Zr$_{4}$HfC$_{5}$ in I4/m by r2SCAN → bulk elastic modulus 234 GPa
Sn$_{2}$FeMgO$_{6}$ in P1 by r2SCAN+U → bulk elastic modulus 162 GPa
InPd$_{5}$Se in P4/mmm by r2SCAN+rVV10 → bulk elastic modulus 154 GPa
SnZnSrSe$_{4}$ in Ama2 by r2SCAN → bulk elastic modulus 34 GPa
Ga$_{9}$Ir$_{3}$Sc$_{2}$ in Cmcm by r2SCAN → bulk elastic modulus 146 GPa
HfCa$_{6}$S$_{8}$ in Fm$\bar{3}$m by r2SCAN → bulk elastic modulus 55 GPa
Ba2YCu3O7 in Pmmm by PBEsol → bulk elastic modulus 132 GPa; vs measured: bulk modulus 125 GPa (adiabatic; optimal oxygen content, O7-δ)
CrNa$_{6}$F$_{12}$ in P$\bar{1}$ by r2SCAN → bulk elastic modulus 25 GPa
Ir$_{5}$TiSc$_{2}$B$_{2}$ in P4/mbm by r2SCAN → bulk elastic modulus 252 GPa
TaAu4 in I4/mmm by r2SCAN → bulk elastic modulus 169 GPa
HfS2I2 in C2/m by r2SCAN+D4 → bulk elastic modulus 16 GPa
TiNaCsO$_{3}$ in Cmcm by r2SCAN+rVV10 → bulk elastic modulus 68 GPa
MgGe2Sb2 in Cmcm by r2SCAN+rVV10 → bulk elastic modulus 41 GPa
CuLu$_{3}$O$_{6}$ in P$\bar{1}$ by r2SCAN+U+rVV10 → bulk elastic modulus 171 GPa
AlVB in Cmcm by r2SCAN → bulk elastic modulus 183 GPa
Sn$_{2}$Al$_{2}$Sr$_{3}$ in Immm by r2SCAN+rVV10 → bulk elastic modulus 41 GPa
V$_{2}$CoZn$_{2}$O$_{8}$ in Cmce by r2SCAN+U → bulk elastic modulus 133 GPa
Pb$_{2}$ZnZr$_{6}$ in P$\bar{6}$2m by r2SCAN → bulk elastic modulus 107 GPa
potassium germanide in I4$_{1}$/acd by r2SCAN → bulk elastic modulus 18 GPa
BaLaGaO4 in P212121 by r2SCAN → bulk elastic modulus 107 GPa
Li$_{2}$SiSe$_{3}$ in Cmc2$_{1}$ by r2SCAN+D4 → bulk elastic modulus 34 GPa
Pb$_{2}$Sb$_{2}$Te$_{4}$S in P$\bar{3}$m1 by r2SCAN+rVV10 → bulk elastic modulus 36 GPa
beta-sodium manganese dioxide by r2SCAN+U → bulk elastic modulus 104 GPa
La$_{3}$Li$_{4}$Sb$_{4}$ in Immm by r2SCAN+rVV10 → bulk elastic modulus 49 GPa
LaGeSi in Imma by r2SCAN → bulk elastic modulus 75 GPa
Na3Fe(PO4)2 in C2/c by r2SCAN+U → bulk elastic modulus 85 GPa
IrRhB in Pnma by r2SCAN → bulk elastic modulus 278 GPa
lutetium pyrosilicate in P4$_{3}$2$_{1}$2 by r2SCAN → bulk elastic modulus 171 GPa
Sc$_{2}$TeSe$_{2}$ in Fddd by r2SCAN+rVV10 → bulk elastic modulus 51 GPa
AlNdBaO$_{4}$ in I4mm by r2SCAN → bulk elastic modulus 150 GPa
Pt$_{4}$CaSi$_{2}$ in P4$_{2}$/mnm by r2SCAN → bulk elastic modulus 183 GPa
Al$_{2}$Fe$_{3}$Ge in P$\bar{3}$m1 by r2SCAN → bulk elastic modulus 116 GPa